DFT results

* BiSb₅Te₉, 2D sheet: PBE+D3 ionization energy 5.1 eV
* ordered AlTe₀.₂₅S₀.₂₅Se₀.₅, 2D sheet: PBE+D3(BJ) (remark: doubtful) ionization energy 5.3 eV
* Pt3SSe5, sheet: LDA (remark: doubtful) ionization energy 6.1 eV
* ScGeBiS₄, 2D sheet: PBEsol (remark: doubtful) ionization energy 6.6 eV
* CdBr₂, 2D sheet, +1.5% biaxial strain in its plane: HSE06 ionization energy 8.1 eV
* GeSe, 2D sheet: HSE06 ionization energy 4.8 eV
* ordered Zr₀.₅Ti₀.₅SSe, 2D sheet, +0.5% uniaxial strain along a shortest lattice vector: PBE ionization energy 5.5 eV
* SnI₂, 2D sheet, on the lattice of GeI2: PBE0@PBE ionization energy 6.4 eV
* ordered Sn₀.₂₅Ge₀.₇₅Se, 2D sheet, -0.8% biaxial strain in its plane: PBE (remark: doubtful) ionization energy 4.3 eV
* Zn₃GeSSe₂Te, 2D sheet: HSE06 ionization energy 5.5 eV
* CoCl₂, 2D sheet, +2% uniaxial strain in its plane, at right angles to a shortest lattice vector, other dimensions held: r2SCAN ionization energy 7.0 eV
* BSb, 2D sheet: RPBE ionization energy 4.4 eV
* SnO2, sheet, on the lattice of PtO2: PBEsol ionization energy 8.6 eV
* WMoS4, sheet, +1% biaxial strain in its plane: PBEsol ionization energy 5.8 eV
* Ge2SSe, sheet, +2.4% biaxial strain in its plane: LDA ionization energy 4.9 eV
* MgSnS2, sheet, +4% uniaxial strain along a shortest lattice vector, other dimensions held: r2SCAN (remark: doubtful) ionization energy 6.3 eV
* SnSe2, sheet, +1.5% biaxial strain in its plane: PBE ionization energy 6.4 eV
* SnSb₂Te₄, 2D sheet: HSE06@PBE (remark: doubtful: the step to a band edge, which was taken from another method's bands, may not hold here) ionization energy 5.0 eV
* Sb₂Te₃, 2D sheet: PBE ionization energy 4.9 eV
* SnSb₂S₂Te₂, 2D sheet, -1% biaxial strain in its plane: revPBE (remark: doubtful) ionization energy 4.3 eV
* Bi₂S₃, 2D sheet, -2% biaxial strain in its plane: PBEsol+D3(BJ) ionization energy 5.6 eV
* BiSbSeTe₂, 2D sheet: r2SCAN (remark: doubtful) ionization energy 5.4 eV
* Hf₃S₅Se, 2D sheet: PBEsol ionization energy 6.1 eV
* Sn2NBr, sheet, +1.6% uniaxial strain in its plane, at right angles to a shortest lattice vector, other dimensions held: HSE06@PBE ionization energy 5.7 eV
* WS2, sheet: HSE03 ionization energy 6.0 eV
* BN, 2D sheet: r2SCAN+D3(BJ) ionization energy 6.0 eV
* InSe, sheet: PBE+D3(BJ) ionization energy 6.1 eV
* GaSe, 2D sheet: HSE06@PBE ionization energy 6.3 eV
* SnPtSe₄, 2D sheet: rev-vdW-DF2 ionization energy 5.6 eV
* ordered Hf₀.₆Zr₀.₄S₂, 2D sheet, +1.5% uniaxial strain along a shortest lattice vector: r2SCAN ionization energy 6.7 eV
* VSe₂, 2D sheet, +2% biaxial strain in its plane: PBE ionization energy 5.6 eV
* CrAsS₄, 2D sheet, +1.5% biaxial strain in its plane: SCAN (remark: not the ground state) ionization energy 6.5 eV